Calculated properties

According to r2SCAN on HSE06 geometries, In on Sn's site in rutile SnO2 [P42/mnm] (charge 0, spin 1/2, about Cs symmetry, nucleus: Sn with 6 O at 2.06 to 2.08 Å, 3.69 Å from the atom with the most spin) (remark: the isotropic part lacks core polarization) has an isotropic ¹¹⁹Sn hyperfine coupling constant A_iso of 22.9 MHz and a ¹¹⁹Sn dipolar hyperfine coupling T (A∥ = a_iso + 2T) of -0.38 MHz.